DFT results

[r2SCAN] NaLiMg2B2N4 (space group C222, orthorhombic): formation energy from the elements = -0.95 eV/atom
[MS-PBEl] CdRh2In (space group Fm-3m) (remark: doubtful: it includes the strain energy of another functional's geometry): formation energy from the elements = -0.28 eV/atom
[RPA@r2SCAN] H2As2ZrO6 (space group P-3m1, trigonal): formation energy from the elements = -1.70 eV/atom
[RPA@r2SCAN] LiTcF6 (space group Fm-3m, cubic): formation energy from the elements = -2.27 eV/atom
[SOGGA] W2RhAl (space group I4/mmm, tetragonal): formation energy from the elements = -0.17 eV/atom
[AM05] LaRu2SiP (space group I4mm, tetragonal): formation energy from the elements = -1.02 eV/atom
[optB86b-vdW] YHfNb2Ge2 (space group P4mm, tetragonal): formation energy from the elements = -0.63 eV/atom
[SCAN] Ta4WRu3 (space group I4/mmm): formation energy from the elements = -0.37 eV/atom
[PET-MAD-S 1.6 (machine-learned potential)] D019 Ti3In (space group P63/mmc): formation energy from the elements = -0.19 eV/atom
[PET-MAD-S 1.6 (machine-learned potential)] Cd4PbS5 (space group I4/mmm, tetragonal): formation energy from the elements = -0.71 eV/atom
[PBEsol] KTlCu2BrCl3 (space group P1, triclinic): formation energy from the elements = -0.92 eV/atom
[r2SCAN] Li3Ag2AuAt6 (space group P31m): formation energy from the elements = -0.82 eV/atom